Ag$_{2}$F$_{6}$MoNa [Fm$\bar{3}$m, No. 225] / r2SCAN+U / volumetric mass density 5.18 g/cm^3 / decomposition energy ΔE$_{d}$ (compound minus competing phases) 138 meV atom⁻¹